We ran DFT-PBE on kagome FeSn [No. 191] and found that its magnetic moment is 0.00 μB/atom.

When Cs2V2HF5 [No. 63] is calculated with r²SCAN+U, the density is 4.66 g/cm³ and the energy above competing phases is 12 meV/atom.